evGW@r2SCAN predicts that wurtzite-derived Mg2N3Sb has a computed Eg^dir of 3.174 eV.

DD-RSH-CAM gives F6In2RbY [R3, #146] (pressure: 3 GPa) a computed Eg^dir of 5.324 eV.